First-principles data

Crystal & Space group & System & Functional & Calculated band gap [eV] \\
\hline
C6H5N3OTe & P21, monoclinic & at 6 GPa & HSE06+D3(BJ) & 2.26 \\
ZrScRu & Pmmm, orthorhombic & - & DFT-r2SCAN & 0.00 \\
GdAlH6 & R-3m, rhombohedral & - & DFT-PBEsol & 1.44 \\
VTe3 & Cmcm, orthorhombic & at 2 GPa & SG4 & 0.00 \\